{"formula": "SrPbTiSnS6", "sg": "F-43m", "xc": "DFT-PBE", "mean atomic volume [Å^3/atom]": 23.6}
{"formula": "SOD-MgO", "xc": "DFT-PBE", "calculated density [g/cm³]": 2.244, "average nearest-neighbour interatomic distance [Å]": 1.992, "unit cell dimension a [Å]": 5.635, "shortest Mg–X distance (X any atom) [Å]": 1.992, "expt.": "MgO (periclase, Fm-3m): density 3.584 g/cm³ (single crystal, 298 K)"}